amorphous InGaZnO4, O atom (bonded to 1 In and 2 Zn; to 1 In and 3 Zn without the defect; 3.26 Å from the defect) at interstitial H (charge +1; as a hydroxyl; nearest metals In at 2.4 Å, In at 2.7 Å, Zn at 2.8 Å, Ga at 2.8 Å and In at 2.9 Å) by r²SCAN (remark: such values missed their lab check; a learned potential made the glass) -> NQCC C_Q for ¹⁷O 4.65 MHz, EFG asymmetry parameter η 0.31